C5N4 in R3c, no. 161 (under +2.25% shear between [1-100] and [11-20]) was studied in mBJ (remark: doubtful), where its hole mass (harmonic mean over directions) equals 3.229 m_e.

Within r2SCAN+D3(BJ), CF4 in Cmc21, no. 36 (at 3 GPa) (remark: doubtful) is found to have a hole mass (harmonic mean over directions) of 5.089 m_e.

Within rev-vdW-DF2, Hf3S6Se2Zr in C2/m, no. 12 is found to have a hole mass (harmonic mean over directions) of 0.303 m_e.

Within BLYP, Au2PbSe4Si in I222, no. 23 is found to have a hole mass (harmonic mean over directions) of 0.818 m_e.

AsS3Sn in C2/m, no. 12 was studied in rev-vdW-DF2, where its hole mass (harmonic mean over directions) equals 0.640 m_e and its median energy of the optical transitions equals 3.512 eV.

Within rVV10, C16H12O2S9 in P-1, no. 2 (remark: doubtful) is found to have a hole mass (harmonic mean over directions) of 3.708 m_e.

C8H18P2O4 in C2/m, no. 12 was studied in r2SCAN+rVV10 (remark: doubtful: the cell isn't fully relaxed), where its hole mass (harmonic mean over directions) equals 4.339 m_e.

Within LMBJ, GeMgO3 in P21/m, no. 11 ([010] axis strained uniaxially by +1.5%) (remark: doubtful) is found to have a hole mass (harmonic mean over directions) of 4.243 m_e.

Within LDA (VWN), hcp Ar in P63/mmc, no. 194 (remark: doubtful) is found to have a hole mass (harmonic mean over directions) of 3.498 m_e.

CaFeN2Sr in C2/m, no. 12 was studied in r²SCAN, where its hole mass (harmonic mean over directions) equals 2.085 m_e and its largest spin moment on one atom equals 2.817 μB.

C2H6Zn in P21/c, no. 14 was studied in rVV10 (remark: doubtful), where its hole mass (harmonic mean over directions) equals 2.626 m_e.

trigonal Se in P3121 was studied in r2SCAN+D3(BJ) (remark: doubtful: it relaxed to a cell whose proportions differ from the given one's by over 8%), where its hole mass (harmonic mean over directions) equals 0.392 m_e and its median energy of the optical transitions equals 3.395 eV. In the lab, it shows a hole mass of 1.4 m_e (trigonal, density-of-states).

C10H10O2S2 in C2/c, no. 15 was studied in r2SCAN+D3(BJ), where its hole mass (harmonic mean over directions) equals 3.513 m_e.

Within r²SCAN, BeO in P42/mnm, no. 136 (ε_biax = +3% in the (100) plane) is found to have a hole mass (harmonic mean over directions) of 1.476 m_e, a median energy of the optical transitions of 14.75 eV, an energy relative to the unstrained cell of 16.36 meV/atom and a mean in-plane stress, positive in tension of 12.23 GPa.

brookite O2Ti (ε_biax = -1.5% in the (001) plane) was studied in r²SCAN, where its hole mass (harmonic mean over directions) equals 1.455 m_e, its energy relative to the unstrained cell equals 5.396 meV/atom and its mean in-plane stress, positive in tension equals -5.074 GPa. Measurements on unstrained O2Ti (anatase, I41/amd) find a hole mass of 0.8 m_e.

PbSb2O6 in P-31m (-3% biaxial strain in the (0001) plane) was studied in LDA, where its hole mass (harmonic mean over directions) equals 0.601 m_e, its energy relative to the unstrained cell equals 22.74 meV/atom and its mean in-plane stress, positive in tension equals -8.636 GPa.

Within GGA-PBEsol, scheelite SrWO4 in I41/a (+1.5% uniaxial strain along [110]) (remark: doubtful) is found to have a hole mass (harmonic mean over directions) of 2.354 m_e.

BaLiSe3Y in Cmcm, no. 63 was studied in r²SCAN, where its hole mass (harmonic mean over directions) equals 0.515 m_e.

Within LDA, As4IrRh3Zr4 in P-43m, no. 215 is found to have a hole mass (harmonic mean over directions) of 0.352 m_e.

Within r2SCAN+D3(BJ), C10H3Br2Cl2IN2 in P1 (at 2 GPa) is found to have a hole mass (harmonic mean over directions) of 4.451 m_e.

Within GGA-PBEsol, B5PAs3Sb in R3m (+0.5% biaxial strain in the (0001) plane) is found to have a hole mass (harmonic mean over directions) of 0.288 m_e, an energy relative to the unstrained cell of 0.726 meV/atom and a mean in-plane stress, positive in tension of 1.706 GPa.

CsH5KP in Cm, no. 8 was studied in GGA-PBEsol, where its hole mass (harmonic mean over directions) equals 1.669 m_e.

As2SSe2 in R-3m, no. 166 ([11-20] axis strained uniaxially by -1.2%) was studied in TM (remark: doubtful), where its hole mass (harmonic mean over directions) equals 0.376 m_e.

PbZrF6 in Cmme was studied in WC, where its hole mass (harmonic mean over directions) equals 0.898 m_e.

Within rVV10, CTe2 in Pbcn, no. 60 (remark: doubtful) is found to have a hole mass (harmonic mean over directions) of 0.304 m_e.

Within GGA-PBEsol, GeN8PbSi4 in I-4, no. 82 (under +1.5% shear between [100] and [001]) (remark: doubtful) is found to have a hole mass (harmonic mean over directions) of 1.410 m_e.

FH11Y4 in Cm, no. 8 was studied in r2SCAN+D3(BJ) (remark: doubtful), where its hole mass (harmonic mean over directions) equals 0.231 m_e.

C2Cl4N3P in Cmcm (at 1 GPa) was studied in r2SCAN+D3(BJ), where its hole mass (harmonic mean over directions) equals 1.627 m_e.

Within PBEsol+D3, CaMgRb2Sb2 in P-4m2, no. 115 ([001] axis strained uniaxially by -1%) (remark: doubtful) is found to have a hole mass (harmonic mean over directions) of 0.843 m_e.

Within GGA-PBEsol, AlO4W in C2/m, no. 12 (ε_biax = +1% in the (100) plane) (remark: doubtful) is found to have a hole mass (harmonic mean over directions) of 5.606 m_e.

Within r2SCAN-L, CsO3RbSn2 in R-3m, no. 166 (under +1.2% shear between [1-100] and [0001]) is found to have a hole mass (harmonic mean over directions) of 0.278 m_e, an energy relative to the unstrained cell of 0.254 meV/atom and a shear stress of 0.179 GPa.

C22H12S2 in P21, no. 4 was studied in rVV10, where its hole mass (harmonic mean over directions) equals 2.024 m_e.